DFT results

DFT-LDA gives the (110) surface of WMo3 [Fm-3m] a workfunction of 4.89 eV.
r2SCAN meta-GGA predicts that the (112) surface of NbNi2B2 [I4/mmm] has a workfunction of 4.81 eV.
r2SCAN meta-GGA gives hexagonal MnAl₂Si(0001) surface [No. 194] a workfunction of 3.70 eV.
r2SCAN+rVV10 predicts that tetragonal SrCu₂Sb₂(100) surface [No. 129] has a workfunction of 4.13 eV.
r2SCAN meta-GGA gives the (310) surface of Ho5Tl3 [I4/mcm] a workfunction of 3.55 eV.
r2SCAN meta-GGA predicts that L10 CrPt(100) surface has a workfunction of 4.36 eV.
r2SCAN meta-GGA predicts that tetragonal Nb₅GaSb₂(211) surface [No. 140] has a workfunction of 3.84 eV.
r2SCAN meta-GGA gives trigonal YbMn₂Sb₂(202̄1) surface [No. 164] a workfunction of 3.44 eV.